With PET-MAD-S 1.6 (machine-learned potential), we obtain for MgIn$_{2}$Se$_{4}$ [I$\bar{4}$] a formation energy of -0.93 eV/atom. Calculations on Sr$_{2}$RuZnO$_{6}$ [C2/m] with MACE-MPA-0 (machine-learned potential) yield a lowest optical phonon at the zone centre (negative if imaginary) of 54.00 cm⁻¹. With DFT-r2SCAN, we obtain for ordered CuScS$_{0.5}$Te$_{1.5}$ [C2] (+1.5% biaxial strain in the (100) plane) a lattice constant a of 13.64 Å, a lattice constant b of 4.493 Å, a lattice constant c of 6.531 Å, a density of 5.508 g/cm³, a mean distance to the nearest neighbour of 2.464 Å and a shortest distance from S to its first shell of neighbours of 2.262 Å. Calculations on Ca$_{2}$AlSi$_{3}$ [Imm2] with MS2 yield a calculated band gap of 0.00 eV. With DFT-r2SCAN, we obtain for Ni$_{5}$Sn [Cmmm] a density of states within about 0.2 eV of the Fermi level of 1.353 states/eV per atom. Calculations on CaO$_{2}$ [Immm] (-1.5% biaxial strain in the (100) plane) with DFT (LDA) yield a volume of 11.8 Å³/atom. Calculations on CaZn$_{2}$Ge$_{2}$ [C2/m] with DFT-PBEsol yield a density of states within about 0.2 eV of the Fermi level of 0.165 states/eV per atom and a resistivity times mean free path, ρλ (mean over directions) of 48.03 10⁻¹⁶ Ω m². With r²SCAN+rVV10, we obtain for PtNiCu$_{2}$ [P4/mmm] a volume of 12.1 Å³/atom.